DFT results

P21/c Hf0.5Zr0.5O2 co-doped with 6.25% Ga on the cation sublattice and 3.12% F on the anion sublattice, unstressed, disorder represented by a single Hf15Zr15Ga2O62F2 quasirandom cell
functional: GGA-PBEsol
average clamped static dielectric constant: 19.0
smallest principal static relative permittivity, strain-clamped: 15.8
median principal value of the static relative permittivity tensor, constant strain: 20.1
largest principal static ε_r at constant strain: 21.1

P21/c monoclinic phase of Hf0.5Zr0.5O2 with Ba dopants at 6.25% of cation sites and charge-neutralizing O vacancies at 3.12% of sites, unstressed, disorder represented by a single Hf15Zr15Ba2O62 quasirandom cell
functional: r2SCAN+rVV10
average clamped static dielectric constant: 19.0
smallest principal static relative permittivity, strain-clamped: 15.8
median principal value of the static relative permittivity tensor, constant strain: 20.5
largest principal static ε_r at constant strain: 20.7

P21/c monoclinic phase of Hf0.5Zr0.5O2 with Mg dopants at 6.25% of cation sites and charge-neutralizing O vacancies at 3.12% of sites, film constrained in plane to the (001) net of the polar phase, biaxially strained by 0%, own lowest-energy orientation, alloy modeled by one Hf15Zr15Mg2O62 SQS
functional: r²SCAN
remark: not checked against measurements
average clamped static dielectric constant: 18.0
static permittivity normal to the film at fixed strain, with its long axis along the film's normal and its twofold axis in the film's plane: 15.7
one third of the trace of the optical dielectric tensor: 4.57
smallest principal static relative permittivity, strain-clamped: 15.5
median principal value of the static relative permittivity tensor, constant strain: 19.1
largest principal static ε_r at constant strain: 19.4

Sn-substituted Pca2₁ HfO2, 6.25% of cation sites, (001)-oriented film at -2% biaxial strain, single Hf30Sn2O64 special quasirandom structure
functional: r²SCAN
remark: not checked against measurements
average clamped static dielectric constant: 19.9
film k value (static, out-of-plane, fixed strain): 21.1
one third of the trace of the optical dielectric tensor: 4.71
static relative permittivity ε_r along the long axis a at constant strain: 17.7
static dielectric tensor component ε_22 at constant strain: 20.8
ε_c at fixed strain (static, polar axis): 21.1

(Mg, W)-codoped t-ZrO2 (P42/nmc) with dopants on 3.12% and 3.12% of cation sites, respectively, unstressed, disorder represented by a single Zr30MgWO64 quasirandom cell
functional: HSE06
remark: the same calculation in r2SCAN+rVV10 missed its lab check; the tetragonal cell is distorted, and is tetragonal only on average
average clamped static dielectric constant: 57.4
smallest principal static relative permittivity, strain-clamped: 19.4
median principal value of the static relative permittivity tensor, constant strain: 72.8
largest principal static ε_r at constant strain: 80.1

gallium-doped ZrO2 in the polar Pca2_1 phase, Ga on 6.25% of cation sites with compensating V_O on 1.56% of O sites, unstressed, disorder represented by a single Zr30Ga2O63 quasirandom cell
functional: GGA-PBEsol
average clamped static dielectric constant: 29.5
static relative permittivity ε_r along the long axis a at constant strain: 22.6
static dielectric tensor component ε_22 at constant strain: 29.5
ε_c at fixed strain (static, polar axis): 36.4

TiO2 in the rutile structure with Al on 1 of the Ti sites and H on 1 of the interstitial sites in 8 formula units, +2% biaxially strained (110) film, most favorable arrangement found, P1 structure, a ≤ b in the ideal rutile setting, single-domain fixed-strain response at 0 K
functional: GGA-PBEsol
remark: the same calculation in r2SCAN+rVV10 missed its lab check; the cell is polar, so this may be a frozen ferroelectric's response; undoped rutile TiO2 comes out much too soft
average static dielectric constant: 136
total (electronic + ionic) out-of-plane dielectric constant: 104
static dielectric constant ε_0 in the a direction: 95.0
static ε_r along b: 105
static permittivity parallel to the c axis: 207

tetragonal (P42/nmc) HfO2 with La on 6.25% of the cation sites and Nb on 6.25% of the cation sites, stress-free, one quasi-random Hf28La2Nb2O64 cell
functional: GGA-PBEsol
remark: the same calculation in r2SCAN+rVV10 missed its lab check; the tetragonal cell is distorted, and is tetragonal only on average
average clamped static dielectric constant: 38.6
smallest principal static relative permittivity, strain-clamped: 23.0
median principal value of the static relative permittivity tensor, constant strain: 44.1
largest principal static ε_r at constant strain: 48.7

P21/c monoclinic phase of HfO2 with Gd dopants at 6.25% of cation sites and charge-neutralizing O vacancies at 1.56% of sites, film constrained in plane to the (001) net of the polar phase, biaxially strained by -3%, own lowest-energy orientation, alloy modeled by one Hf30Gd2O63 SQS
functional: LDA
remark: not checked against measurements
average clamped static dielectric constant: 16.4
static permittivity normal to the film at fixed strain, with its long axis along the film's normal and its twofold axis in the film's plane: 14.4
one third of the trace of the optical dielectric tensor: 4.98
smallest principal static relative permittivity, strain-clamped: 14.2
median principal value of the static relative permittivity tensor, constant strain: 17.0
largest principal static ε_r at constant strain: 18.1

Ge-substituted Pca2₁ ZrO2, 6.25% of cation sites, (001)-oriented film at -3% biaxial strain, single Zr30Ge2O64 special quasirandom structure
functional: LDA
remark: not checked against measurements
average clamped static dielectric constant: 23.8
film k value (static, out-of-plane, fixed strain): 28.5
one third of the trace of the optical dielectric tensor: 5.47
static relative permittivity ε_r along the long axis a at constant strain: 18.9
static dielectric tensor component ε_22 at constant strain: 23.9
ε_c at fixed strain (static, polar axis): 28.5

P21/c monoclinic phase of HfO2 with Sr dopants at 3.12% of cation sites and charge-neutralizing O vacancies at 1.56% of sites, film constrained in plane to the (001) net of the polar phase, biaxially strained by -1%, own lowest-energy orientation, alloy modeled by one Hf31SrO63 SQS
functional: LDA
remark: not checked against measurements
average clamped static dielectric constant: 17.1
static permittivity normal to the film at fixed strain, with its long axis along the film's normal and its twofold axis in the film's plane: 14.6
one third of the trace of the optical dielectric tensor: 4.96
smallest principal static relative permittivity, strain-clamped: 14.3
median principal value of the static relative permittivity tensor, constant strain: 18.1
largest principal static ε_r at constant strain: 18.8

rutile TiO2 with 2 B_Ti and 1 V_O per 16-f.u. cell, configuration: lowest energy found, geometry: stress-free, space group: P1, axes: ideal rutile with a ≤ b, single domain, 0 K, fixed strain
functional: r2SCAN+rVV10 with PBEsol's Born charges and ε∞
remark: this method missed its lab check; the cell is polar, so this may be a frozen ferroelectric's response; undoped rutile TiO2 comes out much too soft
average static dielectric constant: 79.1
static dielectric constant ε_0 in the a direction: 72.5
static ε_r along b: 81.7
static permittivity parallel to the c axis: 82.9

perovskite BaTiO3 with 2 Nb for Ti and 1 Ba vacancy in 8 formula units, lowest arrangement found, stress-free, space group Cm, pseudocubic axes a ≤ b ≤ c, single domain at 0 K and fixed strain
functional: r2SCAN+rVV10 with PBEsol's Born charges and ε∞
remark: this method missed its lab check; the cell is polar, so this may be a frozen ferroelectric's response
average static dielectric constant: 82.3
static dielectric constant ε_0 in the a direction: 53.4
static ε_r along b: 53.4
static permittivity parallel to the c axis: 140

BaSnO3 perovskite, monodomain epitaxial (111) film, misfit strain +2%, R-3m symmetry, a ≤ b ≤ c in pseudocubic notation, at 0 K and constant strain
functional: r2SCAN+rVV10 with PBEsol's Born charges and ε∞
remark: not checked against measurements; functionals give different space groups
average static dielectric constant: 20.6
total (electronic + ionic) out-of-plane dielectric constant: 18.7
static dielectric constant ε_0 in the a direction: 20.6
static ε_r along b: 20.6
static permittivity parallel to the c axis: 20.6

monoclinic P21/c ZrO2 doped with 12.5% Ti on the cation sites, film constrained in plane to the (111) net of the polar phase, biaxially strained by -2%, own lowest-energy orientation, alloy modeled by one Zr28Ti4O64 SQS
functional: GGA-PBEsol
remark: not checked against measurements; the monoclinic phase is strongly distorted
average clamped static dielectric constant: 33.9
static relative permittivity perpendicular to the film, strain fixed, long axis ~55° and twofold axis ~55° from the normal, normal in its acute angle: 35.1
one third of the trace of the optical dielectric tensor: 5.52
smallest principal static relative permittivity, strain-clamped: 18.3
median principal value of the static relative permittivity tensor, constant strain: 30.0
largest principal static ε_r at constant strain: 53.4

polar orthorhombic (Pca21) Hf0.75Zr0.25O2 with uncompensated vacancies on 1.56% of the O sites, stress-free, one quasi-random Hf24Zr8O63 cell
functional: HSE06
remark: not checked against measurements
average clamped static dielectric constant: 21.7
one third of the trace of the optical dielectric tensor: 4.65
static relative permittivity ε_r along the long axis a at constant strain: 19.0
static dielectric tensor component ε_22 at constant strain: 23.4
ε_c at fixed strain (static, polar axis): 22.6

rutile TiO2 with 2 Al for Ti and 1 O vacancy in 8 formula units, lowest arrangement found, (001) film at 0% biaxial strain, space group Cm, the ideal rutile cell's axes a ≤ b, single domain at 0 K and fixed strain
functional: GGA-PBEsol
remark: the same calculation in r2SCAN+rVV10 missed its lab check; undoped rutile TiO2 comes out much too soft
average static dielectric constant: 45.3
total (electronic + ionic) out-of-plane dielectric constant: 77.7
static dielectric constant ε_0 in the a direction: 29.2
static ε_r along b: 29.2
static permittivity parallel to the c axis: 77.7

rutile TiO2 with 2 Al_Ti and 1 V_O per 16-f.u. cell, monodomain (001) epilayer, +2% biaxial strain, most stable arrangement identified, sp. gr. Cm, ideal rutile crystal axes a ≤ b, constant-strain conditions at 0 K
functional: r2SCAN+rVV10 with PBEsol's Born charges and ε∞
remark: this method missed its lab check; the rutile cell can't hold a distortion that may lower it; a very soft mode makes the permittivity uncertain normal to the film; the cell is polar, so this may be a frozen ferroelectric's response; undoped rutile TiO2 comes out much too soft
average static dielectric constant: 251
total (electronic + ionic) out-of-plane dielectric constant: 520
static dielectric constant ε_0 in the a direction: 117
static ε_r along b: 117
static permittivity parallel to the c axis: 520

coherent rutile TiO2/HfO2 multilayer with periodic (100) stacking, 3 and 3 cation planes in turn, stress-free, space group P2, the ideal rutile cell's axes, single domain at 0 K and fixed strain
functional: LDA
remark: the same calculation in r2SCAN+rVV10 missed its lab check; the cell is polar, so this may be a frozen ferroelectric's response; undoped rutile TiO2 comes out much too soft
average static dielectric constant: 40.7
static dielectric constant along the stacking direction: 37.9
static dielectric constant ε_0 in the a direction: 37.9
static ε_r along b: 45.3
static permittivity parallel to the c axis: 39.0

polar orthorhombic (Pca21) ZrO2 with Si on 6.25% of the cation sites, (111) film at -1% biaxial strain, one quasi-random Zr30Si2O64 cell
functional: GGA-PBEsol
remark: not checked against measurements
average clamped static dielectric constant: 28.5
film k value (static, out-of-plane, fixed strain): 30.0
one third of the trace of the optical dielectric tensor: 5.37
static relative permittivity ε_r along the long axis a at constant strain: 20.4
static dielectric tensor component ε_22 at constant strain: 30.3
ε_c at fixed strain (static, polar axis): 34.8

charge-compensated Co-doped tetragonal ZrO2 (P42/nmc) with Co on 9.38% of cation sites and vacancies on 4.69% of O sites, unstressed, disorder represented by a single Zr29Co3O61 quasirandom cell
functional: r²SCAN
remark: the same calculation in r2SCAN+rVV10 missed its lab check; the tetragonal cell is distorted, and is tetragonal only on average
average clamped static dielectric constant: 34.9
smallest principal static relative permittivity, strain-clamped: 21.6
median principal value of the static relative permittivity tensor, constant strain: 36.4
largest principal static ε_r at constant strain: 46.8

monoclinic (P21/c) ZrO2 with Ce on 6.25% of the cation sites, clamped to the polar phase's (001) plane at +2% biaxial strain, in its own lowest orientation, one quasi-random Zr30Ce2O64 cell
functional: LDA
remark: not checked against measurements
average clamped static dielectric constant: 20.1
ε_zz(0) at fixed strain, z along the film normal, long and twofold axes perpendicular to z: 22.7
one third of the trace of the optical dielectric tensor: 5.40
smallest principal static relative permittivity, strain-clamped: 17.1
median principal value of the static relative permittivity tensor, constant strain: 20.4
largest principal static ε_r at constant strain: 22.7

monoclinic (P21/c) Hf0.5Zr0.5O2 with Ga on 6.25% of the cation sites and compensating vacancies on 1.56% of the O sites, clamped to the polar phase's (001) plane at +1% biaxial strain, in its own lowest orientation, one quasi-random Hf15Zr15Ga2O63 cell
functional: GGA-PBEsol
remark: not checked against measurements
average clamped static dielectric constant: 19.0
ε_zz(0) at fixed strain, z along the film normal, long and twofold axes perpendicular to z: 21.8
one third of the trace of the optical dielectric tensor: 5.05
smallest principal static relative permittivity, strain-clamped: 16.0
median principal value of the static relative permittivity tensor, constant strain: 19.2
largest principal static ε_r at constant strain: 21.8

charge-compensated Yb-doped tetragonal HfO2 (P42/nmc) with Yb on 6.25% of cation sites and vacancies on 1.56% of O sites, unstressed, disorder represented by a single Hf30Yb2O63 quasirandom cell
functional: GGA-PBEsol
remark: the same calculation in r2SCAN+rVV10 missed its lab check; functionals disagree widely
average clamped static dielectric constant: 59.3
smallest principal static relative permittivity, strain-clamped: 20.9
median principal value of the static relative permittivity tensor, constant strain: 75.8
largest principal static ε_r at constant strain: 81.1